monoclinic In₂SnBi₂ (space group #12), Al incorporated on the Sn sublattice, Al doping level: 12.5%
functional: PBEsol
remark: doubtful: the cells may differ in a second way, such as a distortion that only some of them made, so their differences needn't come from the stated change
a: 9.525 Å
lattice parameter b: 5.500 Å
c-axis length: 11.22 Å
relative change in volume per atom: -0.291 %

LaPd6Bi (space group P4/mmm), Li substituting for Pd (next to 4 La and 8 Pd), 1 in 24
functional: r²SCAN
a: 4.189 Å
c-axis length: 8.157 Å
⟨d⟩ from the doped site to its 12 NNs: 2.955 Å
relative change in volume per atom: 0.057 %

Mo2S3Te (space group P-3m1)
functional: r2SCAN+D3(BJ)
a: 3.254 Å
c-axis length: 25.62 Å

MnGeCl4 (space group C2/m)
functional: r2SCAN+rVV10
a: 11.79 Å
lattice parameter b: 3.751 Å
c-axis length: 6.615 Å

CuGeO3, sheet
functional: r²SCAN
a: 2.929 Å
lattice parameter b: 11.08 Å
thickness between the outermost atoms: 6.268 Å

orthorhombic barium yttrium oxide (space group #63), Sc incorporated on the Ba sublattice, 1 out of 4
functional: r²SCAN
a: 3.401 Å
lattice parameter b: 11.12 Å
c-axis length: 11.21 Å
⟨d⟩ from the doped site to its 6 NNs: 2.399 Å
relative change in volume per atom: -4.162 %

tetragonal Tl₂PtCl₄Br₂ (space group #139), Bi incorporated on the Pt sublattice, 1 out of 4
functional: r²SCAN
a: 7.108 Å
c-axis length: 10.15 Å
⟨d⟩ from the doped site to its 6 NNs: 2.669 Å
relative change in volume per atom: 1.972 %

Co13Pt3 (space group P-6m2), Ga substituting for Pt (site 1 of 2), 1 in 9
functional: PBEsol
a: 5.067 Å
c-axis length: 8.168 Å
⟨d⟩ from the doped site to its 12 NNs: 2.545 Å
relative change in volume per atom: -0.520 %

trigonal Sc₃Rh₂ (space group #164)
functional: r²SCAN
a: 4.485 Å
c-axis length: 5.616 Å
density: 5.782 g/cm^3
mean nearest-neighbour distance: 2.756 Å
closest atom–atom distance: 2.746 Å

GdFeO3-type YTiO₃, Mg incorporated on the Y sublattice, 1 out of 8
functional: r²SCAN
a: 5.621 Å
lattice parameter b: 7.609 Å
c-axis length: 5.299 Å
⟨d⟩ from the doped site to its 8 NNs: 2.463 Å
relative change in volume per atom: -1.483 %

CaF2-type nickel disilicide, W incorporated on the Ni sublattice, 1 out of 16
functional: r²SCAN
a: 5.411 Å
⟨d⟩ from the doped site to its 8 NNs: 2.445 Å
relative change in volume per atom: 1.765 %

rhombohedral Y₈PtGe₃Te₄ (space group #166), La incorporated on the Y sublattice (next to 3 Ge and 3 Te), 1 out of 16
functional: r²SCAN
a: 8.486 Å
c-axis length: 21.46 Å
⟨d⟩ from the doped site to its 6 NNs: 3.110 Å
relative change in volume per atom: 1.185 %

cubic MgHfPd₂ (space group #225), Ti incorporated on the Hf sublattice, 1 out of 8
functional: r²SCAN
a: 6.454 Å
⟨d⟩ from the doped site to its 8 NNs: 2.749 Å
relative change in volume per atom: -0.962 %

SrPdF5 (space group C2/c)
functional: PBEsol
a: 9.512 Å
lattice parameter b: 6.511 Å
c-axis length: 8.407 Å
lattice angle β of the conventional cell: 116.3 deg

AuCu₅, thin (10-10)-oriented layer, ~12 Å slab cut parallel to the {11-20} planes of the hexagonal parent structure
functional: PBEsol
a: 4.234 Å
lattice parameter b: 4.498 Å
mean nearest-neighbour distance: 2.498 Å
thickness between the outermost atoms: 10.18 Å

Hf3S4Te2 (space group P3m1)
functional: r2SCAN+D3(BJ)
a: 3.730 Å
c-axis length: 18.68 Å

tetragonal Ba₂CaMg₃ (space group #123)
functional: r²SCAN
a: 4.248 Å
c-axis length: 12.69 Å

rhombohedral trithorium tetranitride (space group #166)
functional: r²SCAN
a: 3.874 Å
c-axis length: 27.47 Å
measured: a = 3.871, c = 27.385 Å (Al4C3 type, 298 K, X-ray powder diffraction)

Bi4Si3O12 (space group I-43d), Li substituting for Bi, 1 in 8
functional: r²SCAN
a: 10.25 Å
⟨d⟩ from the doped site to its 3 NNs: 2.027 Å
relative change in volume per atom: -1.801 %

rhombohedral Sc₇NiBr₁₂ (space group #148)
functional: r²SCAN
a: 13.93 Å
c-axis length: 9.518 Å

tetragonal La₂Pt₄AuSn₃ (space group #115)
functional: PBEsol
a: 4.239 Å
c-axis length: 12.01 Å

wolframite-type nickel(II) molybdate (space group #13), Cd incorporated on the Ni sublattice, 1 out of 4
functional: r²SCAN
remark: not the ground state
a: 4.672 Å
lattice parameter b: 5.735 Å
c-axis length: 4.916 Å
⟨d⟩ from the doped site to its 6 NNs: 2.220 Å
relative change in volume per atom: 4.671 %

UNi4Zn (space group F-43m), Co substituting for Ni, 1 in 16
functional: r²SCAN
a: 6.787 Å
⟨d⟩ from the doped site to its 6 NNs: 2.404 Å
relative change in volume per atom: -0.213 %

rhombohedral Sr₃Rh₂Cu (space group #167)
functional: r²SCAN
a: 8.645 Å
c-axis length: 14.92 Å